r²SCAN+D3(BJ) predicts that the (001) Ge6 Nb2 Ta1 surface [C222, #21] (6.7 Å film) has an average DOS within approximately ±0.2 eV of the Fermi level of 0.870 states/eV per atom.
r²SCAN gives the (100) surface of Nb2WMo8 [C2/m] (7.8 Å film) an average DOS within approximately ±0.2 eV of the Fermi level of 0.909 states/eV per atom.